| Crystal | Space group | Functional | Energy of mixing from PbSnSSe and PbSnTeSe in the P21/m structure [meV/atom] |
|---|---|---|---|
| Pb2Sn2TeSSe2 | Pm | HSE06 hybrid DFT | 14.28 |